First-principles data

Ag2VO3F [C2/c, monoclinic] by r2SCAN => largest local spin magnetic moment μ_spin 0.000 μ_B
In4Fe2O9 [Pbam] by PBE+U => largest local spin magnetic moment μ_spin 4.260 μ_B
H2MnO2, two-dimensional crystal, biaxially strained in plane by +2% by PW91 => largest local spin magnetic moment μ_spin 4.631 μ_B, ΔE vs. the undeformed cell 3.511 meV/atom, mean in-plane 2D stress (positive = tensile) 1.406 N/m
Ni2Ti2N3F3 [R3, rhombohedral], +2% (0001) biaxial strain by PBE => largest local spin magnetic moment μ_spin 1.368 μ_B, ΔE vs. the undeformed cell 8.420 meV/atom, average in-plane normal stress (+ tensile, − compressive) 6.001 GPa